Simulation summary

Formula & Case & Functional & d_min(Cu-Ir) [Å] & Shortest Cu–Cu interatomic distance [Å] & Copper solute charge by Bader partitioning [e] & Δδn (normal expansion, relative to clean GB) [Å] \\
\hline
Cu at the Σ9 symmetric tilt GB in fcc Ir with boundary plane (221) and tilt axis [11̄0] & substituting for Ir, 4.51 solute atoms per nm² & DFT (r2SCAN) & 2.53 & 2.72 & 0.34 & -0.06 \\